Calculations on Al3ZnTi2 (space group Cmmm) with DFT-r2SCAN yield an average QTAIM atomic volume of Ti of 12.2 Å^3, an average QTAIM atomic volume of Zn of 18.0 Å^3 and an average QTAIM atomic volume of Al of 16.8 Å^3.
With DFT-r2SCAN, we obtain for Sn3Sc10Sb3 (space group P-62m) an average QTAIM atomic volume of Sc of 14.4 Å^3, an average QTAIM atomic volume of Sn of 37.9 Å^3 and an average QTAIM atomic volume of Sb of 37.5 Å^3.
With r2SCAN+rVV10, we obtain for SmRbGeSe4 (space group P212121) an average QTAIM atomic volume of Rb of 29.7 Å^3, an average QTAIM atomic volume of Sm of 18.8 Å^3, an average QTAIM atomic volume of Ge of 14.6 Å^3 and an average QTAIM atomic volume of Se of 36.1 Å^3.
Calculations on InPt2Zr2 (space group P4/mbm) with DFT-r2SCAN yield an average QTAIM atomic volume of Zr of 13.6 Å^3, an average QTAIM atomic volume of Pt of 24.1 Å^3 and an average QTAIM atomic volume of In of 22.2 Å^3.
Calculations on Ga3Rh2La (space group Cmcm) with DFT-r2SCAN yield an average QTAIM atomic volume of La of 22.6 Å^3, an average QTAIM atomic volume of Rh of 19.6 Å^3 and an average QTAIM atomic volume of Ga of 15.8 Å^3.
Calculations on YAsO3 (space group P21/m) with DFT-r2SCAN yield an average QTAIM atomic volume of Y of 12.7 Å^3, an average QTAIM atomic volume of As of 11.7 Å^3 and an average QTAIM atomic volume of O of 12.8 Å^3.
With DFT-r2SCAN, we obtain for SnRh5Mg2Si2 (space group P4/mbm) an average QTAIM atomic volume of Mg of 5.8 Å^3, an average QTAIM atomic volume of Rh of 20.5 Å^3, an average QTAIM atomic volume of Sn of 17.0 Å^3 and an average QTAIM atomic volume of Si of 10.7 Å^3.
With r2SCAN+rVV10, we obtain for SnAg2SrSe4 (space group I222) an average QTAIM atomic volume of Ag of 22.0 Å^3, an average QTAIM atomic volume of Sr of 20.6 Å^3, an average QTAIM atomic volume of Sn of 19.3 Å^3 and an average QTAIM atomic volume of Se of 32.0 Å^3.